DFT results

Hf3TaCN3 [P4/mmm]; LDA; N(E) within ~0.2 eV of E_F: 0.294 states/eV per atom